PBE0-1/3 predicts that InGaPSb [P3m1] has a calculated band gap of 1.81 eV.
hybrid DFT (HSE06) predicts that KLaI4 [#123] (remark: doubtful: two programs disagree under PBEsol) has a calculated band gap of 2.74 eV.
BEEF-vdW predicts that TiPdGe [#62] (+1% uniaxial strain along [001], other dimensions held) has a calculated band gap of 0.00 eV.
hybrid DFT (HSE06) gives RbAgSiCl6 [#149] a calculated band gap of 4.28 eV.